Computed values

With r2SCAN+rVV10, we obtain for a surface Ta atom (bonded to H and 10 Ta, and to 2 Si of the adsorbate; 0.1 Å above the adsorbate-free surface's top heavy atom) beside reacted Si2H6 (split into H2Si2 (on Ta) and 4 × H (on Ta)) on bare Ta(110) (coverage 0.81 per nm²) (remark: other products may be lower) a bonded Ta–H distance of 2.00 Å, a shortest Ta–Ta bond length of 2.77 Å, a longest Ta-Ta bond distance of 3.61 Å, a min. Ta-Si bond length (Si in adsorbate) of 2.54 Å and a d_max(Ta–Si_ads) of 2.74 Å.